First-principles data

[r²SCAN+rVV10] CsErHgS3 [Cmcm, #63]: a-axis hole mass mh,a = 0.42 m0, c-axis hole mass mh,c = 1.6 m0, b-axis hole effective mass = 9.9 m0